HSE06 run on substitutional Zn on an Al site near the amorphous Al2O3/amorphous In3GaZn2O8 interface, 0.3 Å from interface 1 in a-Al2O3, coordinated by 4 O (remark: one site in one model; this method missed its lab check) finished: E(0/-1) − EV, with EV of amorphous In3GaZn2O8 = 1.00 eV, thermodynamic transition level (0/-1), energy below the conduction band minimum of amorphous In3GaZn2O8 = 1.26 eV, E(0/-1) − EV, with EV of amorphous Al2O3 = 0.84 eV, thermodynamic transition level (0/-1), energy below the conduction band minimum of amorphous Al2O3 = 4.60 eV